the gas-phase dissociation Ta(NEt)Br3⁺ → TaBr3 + NEt⁺ (rearranged) was studied in ωB97M-V//ωB97X-D3(BJ) (remark: not checked against measurements; a ground state's spin is unsure), where its 0 K dissociation energy equals 3.93 eV.
Within rev-vdW-DF2, adsorbed BCl₃ on Ru(0001) is found to have a smallest bond length between Cl of the adsorbate and Ru of the surface of 2.45 Å, a smallest bond length between B of the adsorbate and Ru of the surface of 2.35 Å and a d_Cl–B of the adsorbed species of 1.91 Å.
Within rev-vdW-DF2, SiH₂N(CH₃)₂* on Si-terminated IrSi(011) (setting with b < a < c) (remark: some starts fell apart, so it may be short-lived) is found to have a smallest bond length between N of the adsorbate and Si of the surface of 1.96 Å, a smallest bond length between Si of the adsorbate and Ir of the surface of 2.31 Å, a shortest bond between an Si atom of the adsorbate and an Si atom of the surface of 2.81 Å, a smallest bond length between H of the adsorbate and Ir of the surface of 1.79 Å, a d_C–N of the adsorbed species of 1.49 Å and a d_N–Si of the adsorbed species of 1.91 Å.
An O atom (neighbours Ga at 1.84 Å (which has 4 O), In at 2.10 Å (4 O), In at 2.15 Å (6 O); 2.65 Å from the defect) at an O vacancy (charge 0; the missing O was bonded to 1 In, 1 Ga and 2 Zn; nearest metals Zn at 2.1 Å, Ga at 2.2 Å, In at 2.3 Å, Zn at 2.4 Å and Zn at 3.0 Å) in low-density amorphous InGaZnO₄ (4.75 g/cm³) was studied in r2SCAN ΔSCF (remark: not checked against measurements; a learned potential made the glass), where its EB(O 1s) − ⟨EB(O 1s, defect-free film)⟩ equals 0.09 eV.
Within r2SCAN+rVV10, an F atom (bonded to S; one of 5 alike) of intact adsorbed SF6 on bare AlN(10-10) (coverage 1.08 per nm²) (remark: at best metastable, as a reacted form is lower) is found to have a r(F-S) of 1.57 Å and a height along the surface normal, measured from the adsorbate-free slab's topmost heavy atom of 2.4 Å.
F_i at the C54-TiSi₂(001)/TiN(111) CSL interface (Ti-terminated TiN) (one solute atom in 1.38 nm², cells matched 7:19 at the surfaces, in-plane twist 4.2°, TiN strains -3.1% and -3.6%, abc setting ordered shortest to longest) was studied in r2SCAN meta-GGA (remark: not checked against measurements; an idealized interface, with no sites tried inside the TiN; may not be fully relaxed; the host has moments that may be an artifact; the interface was relaxed in a higher electronic state; the conductor would break within itself first), where its surface segregation energy of an interstitial solute from bulk TiSi₂ onto the TiSi₂ fracture surface (< 0 when bound) equals -4.66 eV.
Within transition-state theory on optB88-vdW//r2SCAN+rVV10, the reaction [C5H4N]* + Ru(dmbd)(CO)3 → [C5H4N]Ru(dmbd)(CO)2* + CO (Ru(dmbd)(CO)3 = tricarbonyl(2,3-dimethylbutadiene)ruthenium) at a full inhibitor layer of pyridine (bound by pyridine → C5H4N* + ½ H2; 4.5 per nm²), less one molecule per cell, on bare (100) face of TiN (cell footprint 1.78 nm², gas pressure set to 10 Pa) (remark: not checked against measurements; from a constrained structure, not a true saddle; its electronic state is in doubt; the final products' energy is unknown; with estimated vibrations) is found to have a log10 of the net rate per site in s⁻¹ at 150 °C, ignoring competing reactions of -44.4, a log10 of the net rate per site in s⁻¹ at 250 °C, ignoring competing reactions of -36.5 and a log10 of the net rate per site in s⁻¹ at 350 °C, ignoring competing reactions of -31.0.
the gas-phase ion-pair formation e⁻ + AlMe2(NHMe) → AlMe(NHMe)⁺ + CH3⁻ + e⁻ was studied in PBE0-D3(BJ)//ωB97X-D3(BJ) (remark: not checked against measurements), where its 0 K thermochemical threshold energy equals 9.87 eV.
Within HSE06-D3(BJ)//r2SCAN+rVV10, the reaction O-H* + Ru(PhEt)(Et-chd) → O-Ru(Et-chd)(PhEt·H)* (Ru(PhEt)(Et-chd) = (1-ethyl-1,4-cyclohexadiene)(ethylbenzene)ruthenium) on model native oxide of Cu: Cu₂O(100), bridging OH coverage 5.6 per nm² (lateral cell area: 1.43 nm²) (remark: not checked against measurements) is found to have a reaction energy from the separated reactants to the adsorbed products of -0.03 eV.
A Pt(Ni) center in nickel monoaluminide [#221] was studied in r2SCAN + defect scattering theory (remark: not checked against measurements; spin-orbit coupling would change it), where its specific residual resistivity (dilute limit) equals 0.912 μΩ cm per at.%.
Within ωB97M-V//ωB97X-D3(BJ), the gas-phase bond fission of GaCl(OH)₂ yielding Ga(OH)₂ + Cl (remark: not checked against measurements) is found to have a dissociation energy at 0 K of 4.26 eV.
Within r2SCAN meta-GGA, a Zn atom (neighbours O at 1.86, 1.90 and 1.95 Å; nearest metal Zn at 2.68 Å; 2.42 Å from the defect) at an O vacancy (charge +1; the missing O was bonded to 1 In and 3 Zn; nearest metals Zn at 2.0 Å, In at 2.0 Å, Zn at 2.3 Å, Zn at 2.4 Å and Zn at 3.6 Å) in amorphous In-Zn oxide (In:Zn = 1:5) (remark: not checked against measurements; a learned potential made the glass; the isotropic part lacks core polarization; this form is never the stable one in HSE06) is found to have an isotropic ⁶⁷Zn hyperfine coupling constant of 10.6 MHz, a ⁶⁷Zn hyperfine tensor eigenvalue closest to zero of 7.2 MHz, a ⁶⁷Zn hyperfine principal value (intermediate in magnitude) of 9.1 MHz and a principal ⁶⁷Zn hyperfine coupling constant of largest magnitude of 15.5 MHz.